Computed values

We ran vdW-DF2 on monoclinic CuCd(SeO3)2 (#14) and found that its spin moment of Cu is 0.59 μB.
In the lab, KCuF3 (I4/mcm) shows an ordered moment of 0.54 μB (tetragonal D4h^18, for Cu, 4.2 K). We ran r2SCAN meta-GGA on perovskite KCuF3 (#140) and found that its spin moment of Cu is 0.73 μB.